Compound  Space group  System  Functional  Nearest-neighbour distance dNN of N (neighbour: Al), charge -1 [Å]  Δr(N) from the lattice site, q = -1 [Å]  Nearest-neighbour distance dNN of N (neighbour: Al), charge -2 [Å]  Δr(N) from the lattice site, q = -2 [Å]
GaAlSb2  P-4m2  N on Sb's site, an ordered alloy  DD-RSH-CAM  1.95  0.11  1.83  0.80